With scalar-relativistic PBE0, we obtain for a pair of neutral P and Hf atoms in vacuum (lowest-energy electronic solution found, vs. two non-interacting atoms) (remark: not checked against measurements; lacks spin-orbit coupling, which matters here) an interaction energy (1.5 Å apart) of 11.44 eV, an interaction energy (1.6 Å apart) of 5.877 eV, an interaction energy (1.8 Å apart) of -0.739 eV and an interaction energy (2 Å apart) of -3.367 eV.